Calculated properties

Sr2La2CuMnO8 (#123) by r2SCAN+U → minimum Cu–O interatomic distance 1.93 Å, minimum Mn–O interatomic distance 1.93 Å, minimum La–O interatomic distance 2.35 Å, minimum Sr–O interatomic distance 2.43 Å
K2Pt(SH)6 (#147) by r2SCAN+rVV10 → minimum H–S interatomic distance 1.35 Å, minimum Pt–S interatomic distance 2.38 Å, minimum K–S interatomic distance 3.25 Å
YMg2Ir (#63) by r2SCAN meta-GGA → minimum Mg–Ir interatomic distance 2.74 Å, minimum Y–Ir interatomic distance 2.88 Å
BaSr3Ag4 (#6) by r2SCAN meta-GGA → shortest Ag–Ag bond length 2.88 Å, minimum Sr–Ag interatomic distance 3.30 Å, minimum Ba–Ag interatomic distance 3.43 Å
LiCuU2O2Se2 (P-4m2) by r2SCAN meta-GGA → minimum U–O interatomic distance 2.36 Å, minimum Cu–Se interatomic distance 2.50 Å, minimum Li–Se interatomic distance 2.50 Å
AgVF6 (C2/m) by r2SCAN meta-GGA → minimum V–F interatomic distance 1.79 Å, minimum Ag–F interatomic distance 2.37 Å
Ru3Ir (P63/mmc) by r2SCAN meta-GGA → shortest Ru–Ru bond length 2.65 Å, minimum Ru–Ir interatomic distance 2.66 Å
Y6FeSi2S14 (P3) by r2SCAN meta-GGA → minimum Si–S interatomic distance 2.10 Å, minimum Fe–S interatomic distance 2.52 Å, minimum Y–S interatomic distance 2.71 Å